{"compound": "amorphous InGaZnO4", "system": "O atom (bonded to 1 In, 1 Ga and 1 Zn; 3.21 Å from the defect) at an O vacancy holding one H (charge -1; as H on metal; the missing O was bonded to 3 In and 1 Ga; nearest metals Ga at 1.5 Å, Zn at 1.9 Å, Ga at 2.2 Å, Zn at 3.2 Å and Ga at 3.3 Å)", "method": "DFT (r2SCAN)", "remark": "such values missed their lab check; a learned potential made the glass; metals trap two of the electrons, and in HSE06 such forms are almost never as stable as charge +1; the sign means little, as η is near 1", "¹⁷O quadrupolar coupling constant C_Q [MHz]": -5.37, "asymmetry parameter η of the electric field gradient tensor": 0.95}